Crystal & Symmetry & Functional & Remark & Excess enthalpy over a mechanical mixture of Cm In5GaAs6 and Cm In5GaSb6 [meV atom⁻¹] \\
\hline
In5GaSb5As & Cm, monoclinic & r2SCANh & doubtful: it includes the strain energy of another functional's geometry & 22.51 \\
In5GaSb3As3 & Cm & AM05 & - & 15.38 \\